Computed values

Q: What does DFT-HSE06 give for LiBiSi2O6 (space group C2/c, monoclinic)?
A: The formation energy is -2.4 eV/atom.

Q: What does Meep, on r2SCAN give for Cr6Re7 (space group R-3m, rhombohedral)?
A: The wire-grid extinction ratio at 193 nm is 18.0 dB and the wire-grid transmittance at 193 nm is 42 %.

Q: What does DFT-r2SCAN give for K2Hg3Ge2Se8 (space group Aea2, orthorhombic)?
A: The formation energy is -0.6 eV/atom.

Task: estimate the DFT-r2SCAN result for KSr3Nb4O12 (space group Im-3m, cubic).
Answer: density 5.50 g/cm³, energy above competing phases -5 meV/atom, cohesive energy 6.35 eV/atom and states at Fermi level 0.21 per eV per atom